DFT results

Compound, Space group, Case, Theory, Remark, Result
"amorphous multicomponent oxide with In, Ga and Zn cations in a mole ratio of 4:2:3", -, "Ga atom (neighbours O at 1.91, 1.93, 1.98, 2.00 and 2.13 Å; H at 1.73 Å; nearest metal Ga at 2.72 Å; 1.73 Å from the defect) at an O vacancy with one H 2.8 Å away (charge -1; as H on metal; the missing O was bonded to 3 In; the metals nearest to the vacant site are In at 1.9 Å, In at 2.0 Å, In at 2.5 Å, In at 3.1 Å and In at 3.2 Å)", r2SCAN ΔSCF, "not checked against measurements; a learned potential made the glass; metals trap two of the electrons, and in HSE06 such forms are almost never as stable as charge +1; without the cell's charged background, about 0.2 eV higher per unit of positive charge", Ga 2p core-level shift (CLS) from the mean Ga binding energy in the pristine film -0.55 eV
Mo, Im-3m, "cleavage through a sheet of La on Mo sites in the (100) plane, 2.52 La per nm² or 1 per 4 primitive cells of the plane, neutral cell, cut between atomic planes 1.58 Å apart", RPBE on rescaled r2SCAN geometries, the same calculation in r2SCAN missed its lab check; may be of another magnetic state, "change in relaxed work of separation per La atom (bulk-to-surface segregation energy, negative if embrittling) -4.96 eV; relative change in relaxed W_sep vs. the pure crystal -33.1 %"
the gas-phase ligand exchange Pt(MeCp)(CH3)3 + SiCl4 → Pt(MeCp)(CH3)2Cl + SiCl3CH3, -, -, ωB97M-V//ωB97X-D3(BJ), not checked against measurements, enthalpy change of the reaction at 298 K -4.9 kJ mol⁻¹; reaction Gibbs energy ΔrG at 100 °C and 1 bar -9.2 kJ mol⁻¹; reaction Gibbs energy ΔrG at 200 °C and 1 bar -10.8 kJ mol⁻¹; reaction Gibbs energy ΔrG at 300 °C and 1 bar -12.5 kJ mol⁻¹; reaction Gibbs energy ΔrG at 400 °C and 1 bar -14.3 kJ mol⁻¹
O vacancy near the interface of SiO₂ on Si-strained Si₀.₇₅Ge₀.₂₅(110), -, "0.7 Å into the amorphous SiO2 from interface 1, at a site bonded to 2 Si, Fermi level at the VBM of Si0.75Ge0.25, against O2 molecules", DFT-r2SCAN, one site in one model; not checked against measurements, formation energy (q = 0) 5.07 eV
reaction HI* → H* + I* on Si-terminated MnP-type RhSi(011) (axes b < a < c) precovered with 8.8 I per nm², -, 1.58 nm² cell, r2SCAN+rVV10//rev-vdW-DF2, "not checked against measurements; the layer rearranges into a higher form than its reference, and a lower one may exist", reaction energy with each species adsorbed separately 0.24 eV
Nb4N3, I4/mmm, "Au on N's site, the lowest of the inequivalent sites", RPBE on r2SCAN geometries, not checked against measurements, "Au impurity formation energy, referenced to bulk Au and N₂ 7.14 eV"
"AlN(10-10), with one NH2 on each top Al and one H on each top N", -, "reaction N-H* + Ti(OiPr)4 → N-Ti(OiPr)3* + iPrOH (first ligand exchange), 0.93 nm² cell", transition-state theory on HSE06-D3(BJ)//r2SCAN+rVV10, r2SCAN+rVV10 missed its lab check on barriers; crowded by its periodic images; the products lie above the transition state, log10(k/s⁻¹) from the adsorbed state at 100 °C 3.4; log10(k/s⁻¹) from the adsorbed state at 200 °C 5.3; log10(k/s⁻¹) from the adsorbed state at 300 °C 6.4; log10(k/s⁻¹) from the adsorbed state at 400 °C 7.3
zincite (ZnO), -, "vacancy-H pair (V_Zn–Hᵢ), net spin 1 μB at charge 0 and 0 μB at charge -1", DD-r2SCAN, -, transition level ε(0/-) measured from the VBM 1.17 eV; transition level ε(0/-) measured down from the CBM 2.18 eV
Ni₂Si, Pnma, "Mo in solid solution, rich limits set by the pure elements or spontaneous vacancies, ignoring other compounds", DFT-r2SCAN, not checked against measurements; this route is in doubt, "equilibrium activation energy for diffusion by the interstitial mechanism, relative to its most stable site (Ni-rich limit) 4.92 eV; equilibrium activation energy for diffusion by the interstitial mechanism, relative to its most stable site (Si-rich limit) 5.71 eV"
"aqueous reaction Si(NHSiH₃)(NH₂)₂-NH₂ + H₂PO₄⁻ (Si–N scission, SiN_x cluster model)", -, "3 further explicit waters, etchant at 1 mol/L, associative path", r2SCAN-D4/SMD//B3LYP-D4, this method missed its lab check; ωB97M-V's Si-N barriers are far below those from measured etch rates, activation free energy at 25 °C (largest rise from the reactants or any earlier minimum) 25.1 kJ mol⁻¹; log10 of the per-bond transition state theory rate in s⁻¹ at 25 °C in 1 M etchant 8.4
"amorphous multicomponent oxide with In, Ga and Zn cations in a mole ratio of 3:1:2", -, "Zn atom (bonded to 4 O; 3.81 Å from the defect) at interstitial H (charge -1; as a hydroxyl; nearest metals Zn at 2.4 Å, Zn at 2.5 Å, Ga at 2.9 Å, Ga at 3.2 Å and In at 3.3 Å)", LAK on r2SCAN geometries, "such values missed their lab check; a learned potential made the glass; it may ionize in a larger cell; metals trap two of the electrons, and in HSE06 such forms are almost never as stable as charge +1; includes a lasting rearrangement of the glass", ⁶⁷Zn quadrupole coupling C_Q (eQV_zz/h) 13.8 MHz
amorphous In-Zn-O with In:Zn = 1:2, -, "O atom (bonded to 2 In and 2 Zn; 2.88 Å from the defect) at an O vacancy (charge 0; the missing O was bonded to 4 Zn; nearest metals Zn at 1.6 Å, Zn at 1.7 Å, Zn at 1.8 Å, Zn at 2.4 Å and Zn at 3.4 Å)", DFT-r2SCAN, such values missed their lab check; a learned potential made the glass, ¹⁷O quadrupole coupling constant (C_Q) 2.27 MHz; ηQ 0.56